Task: estimate the DFT-PBE result for MgMnZnN3 [Cc] (spins alternating (001) planes).
Answer: V/N 11.7 A^3/atom

Task: estimate the PBE+U result for Sr2Mn2CuO5 [C2/m].
Answer: net spin moment 0.00 μ_B/atom

Task: estimate the mBJ result for K2TaNbO6 [P4/mmm] (at 15 GPa).
Answer: computed minimum direct energy gap 3.097 eV

Q: What does DFT-PBEsol give for CdZnO2 [R3m] (+1% biaxial strain in the (0001) plane)?
A: The E_strain is 1.240 meV atom⁻¹ and the average in-plane normal stress (+ tensile, − compressive) is 1.558 GPa.